DFT results

Sc3Ir2Ag (P4/mmm); r²SCAN; mean Bader charge (Sc) 1.60 e; mean Bader charge (Ir) -1.84 e; mean Bader charge (Ag) -1.13 e
Ba5Au5Zn2 (C2/m); r²SCAN; mean Bader charge (Ba) 1.24 e; mean Bader charge (Au) -1.20 e; mean Bader charge (Zn) -0.09 e
La4Ir (Cmce); r²SCAN; mean Bader charge (La) 0.57 e; mean Bader charge (Ir) -2.29 e
Rh10As4P (R-3m); r²SCAN; mean Bader charge (Rh) -0.09 e; mean Bader charge (As) 0.22 e; mean Bader charge (P) 0.06 e
Au3Ga2Sn (Pmma); r²SCAN; mean Bader charge (Au) -0.62 e; mean Bader charge (Ga) 0.66 e; mean Bader charge (Sn) 0.52 e
Bi5O7F (C2/m); r2SCAN+rVV10; mean Bader charge (Bi) 1.90 e; mean Bader charge (O) -1.24 e; mean Bader charge (F) -0.85 e
AgZnF3 (R-3); r²SCAN; mean Bader charge (Ag) 0.79 e; mean Bader charge (Zn) 1.51 e; mean Bader charge (F) -0.76 e
Ag2NbO2(PO4) (C2/m); r²SCAN; mean Bader charge (Ag) 0.73 e; mean Bader charge (Nb) 2.82 e; mean Bader charge (P) 3.88 e; mean Bader charge (O) -1.36 e